Calculated properties

silicon–hydrogen bond hydrolysis by liquid water for silicon modeled as a Si(SiH₃)(OH)₂-H cluster (associative route in pure H₂O, 3 explicit waters in addition to the reactants) was studied in LC-ωPBE-D3(BJ)/SMD//B3LYP-D4 (remark: this method missed its lab check; in ωB97M-V/SMD it lies below a neighboring minimum, so is no barrier from that side), where its Gibbs energy of the first transition state relative to the separated reactants (Si-O forms and 2 H transfers, 25 °C) equals 89.7 kJ/mol.
Within ωB97M-V/C-PCM//B3LYP-D4, the aqueous cleavage of the Si-O bond of Si(CH3)(OH)2-OSi(OH)3 (a cluster model of a low-k organosilicate) by water (3 further explicit waters, in pure water, associative path) (remark: this method missed its lab check; in ωB97M-V/SMD it lies below a neighboring minimum, so is no barrier from that side) is found to have a Gibbs energy of the first transition state relative to the separated reactants (Si-O forms and 2 H transfers, 25 °C) of 102.5 kJ/mol and a Gibbs energy of the second transition state relative to the separated reactants (Si-O breaks and H transfer, 25 °C) of 106.7 kJ/mol.